## SiO2 [P3121], α-quartz structure, in tension along [10-10], other stresses relaxed
r2SCAN results
remark: past the peak, where the crystal may have given way
Cauchy stress at 45% tensile strain: 61.7 GPa

## Ta (tantalum metal) [Im-3m, no. 229], under [221] uniaxial tensile stress
RPBE results
remark: past the first instability in r2SCAN
Cauchy stress at 22.5% tensile strain: 21.9 GPa
Cauchy stress at 25% tensile strain: 23.2 GPa
Cauchy stress at 27.5% tensile strain: 24.1 GPa
Cauchy stress at 30% tensile strain: 24.3 GPa
Cauchy stress at 32.5% tensile strain: 23.9 GPa
Cauchy stress at 35% tensile strain: 22.7 GPa

## GaAs (gallium(III) arsenide) [F-43m, no. 216], uniaxial tension along [111] superimposed on a constant hydrostatic pressure of 8 GPa, other stress components relaxed, stress and strain relative to the hydrostatic state
r2SCAN results
Cauchy stress at 25% tensile strain: 21.5 GPa

## RuAl [Pm-3m], under a constant hydrostatic pressure of 8 GPa, in tension along [111], other stresses relaxed, stress and strain counted from the hydrostatic state
RPBE results
remark: past the first instability in r2SCAN
Cauchy stress at 30% tensile strain: 24.4 GPa
Cauchy stress at 32.5% tensile strain: 23.9 GPa

## MgO (magnesia) [Fm-3m, no. 225], under [111] uniaxial tensile stress
r2SCAN results
remark: past the first instability in r2SCAN
Cauchy stress at 32.5% tensile strain: 76.1 GPa
Cauchy stress at 35% tensile strain: 77.7 GPa
Cauchy stress at 37.5% tensile strain: 78.7 GPa
Cauchy stress at 40% tensile strain: 79.1 GPa
Cauchy stress at 42.5% tensile strain: 79.3 GPa
Cauchy stress at 45% tensile strain: 79.1 GPa

## TaN [P-6m2], WC-type structure, under a constant hydrostatic pressure of 4 GPa, in tension along [0001], other stresses relaxed, stress and strain counted from the hydrostatic state
r2SCAN results
Cauchy stress at 15% tensile strain: 90.6 GPa

## GaN [P63mc], wurtzite structure, in tension along [2-1-13], other stresses relaxed
RPBE results
Cauchy stress at 15% tensile strain: 27.8 GPa
Cauchy stress at 17.5% tensile strain: 29.5 GPa
Cauchy stress at 18.2% tensile strain: 29.4 GPa
Cauchy stress at 18.8% tensile strain: 29.3 GPa
Cauchy stress at 19.4% tensile strain: 28.7 GPa
Cauchy stress at 20% tensile strain: 26.4 GPa

## Ir (iridium) [Fm-3m, no. 225], under [221] uniaxial tensile stress
RPBE results
remark: past the first instability in r2SCAN
Cauchy stress at 7.5% tensile strain: 28.7 GPa
Cauchy stress at 8.8% tensile strain: 30.4 GPa
Cauchy stress at 10% tensile strain: 31.2 GPa
Cauchy stress at 11.2% tensile strain: 31.1 GPa
Cauchy stress at 12.5% tensile strain: 28.3 GPa

## AlAs (aluminum arsenide) [F-43m, no. 216], under [111] uniaxial tensile stress
RPBE results
Cauchy stress at 1% tensile strain: 1.19 GPa
Cauchy stress at 2.5% tensile strain: 2.92 GPa
Cauchy stress at 5% tensile strain: 5.63 GPa
Cauchy stress at 7.5% tensile strain: 8.01 GPa
Cauchy stress at 10% tensile strain: 9.96 GPa
Cauchy stress at 12.5% tensile strain: 11.3 GPa

## Mo [Im-3m], under a constant hydrostatic pressure of 8 GPa, in tension along [100], other stresses relaxed, stress and strain counted from the hydrostatic state
r2SCAN results
Cauchy stress at 15% tensile strain: 32.5 GPa

## Si (silicon) [Fd-3m, no. 227], one-dimensional strain normal to (110), laterally clamped
r2SCAN results
Cauchy stress at 1.2% tensile strain: 2.31 GPa
Cauchy stress at 3% tensile strain: 5.49 GPa
Cauchy stress at 6% tensile strain: 10.2 GPa
Cauchy stress at 9% tensile strain: 14.1 GPa
Cauchy stress at 12% tensile strain: 17.2 GPa
Cauchy stress at 15% tensile strain: 19.6 GPa

## Ru [P63/mmc], in tension along [10-10], other stresses relaxed
RPBE results
Cauchy stress at 15% tensile strain: 36.1 GPa
Cauchy stress at 16.2% tensile strain: 36.2 GPa
Cauchy stress at 17.5% tensile strain: 36.0 GPa
Cauchy stress at 20% tensile strain: 34.7 GPa